Simulation summary

[PBEsol] Ca2Pd2Cu (Fdd2), (100) surface, 7.2 Å film: D(E) averaged from about 0.2 eV below to about 0.2 eV above E_F = 0.424 states/eV per atom
[HSE06] In2AlGaP2As2 (P2): average volume per atom = 24.1 Å³/atom
[r2SCAN+rVV10] ScZr2Fe (Pnma), W incorporated on the Sc sublattice (W_Sc), 12.5% W: D(E) averaged from about 0.4 eV below to about 0.4 eV above E_F = 1.030 states/eV per atom
[r2SCAN] Ni2Ga2Al (11-20) surface (P-3m1), 6.0 Å film: γ_surf = 1.59 J m⁻²
[PBEsol] Ba3Lu2O6 (I4/mmm), (101) surface, 4.2 Å film: ionization potential = 4.10 eV
[r2SCAN] TiSnSSe3 (Cm), sheet, 2 layers (remark: doubtful): vacuum work function = 6.00 eV
[r2SCAN] BaAg2In2 (100) surface (P4/nmm), 9.5 Å film: D(E) averaged from about 0.2 eV below to about 0.2 eV above E_F = 0.728 states/eV per atom
[rMS-RPBEl] TaPd3 (100) surface (Pmmn), 4.5 Å film: D(E) averaged from about 0.2 eV below to about 0.2 eV above E_F = 0.746 states/eV per atom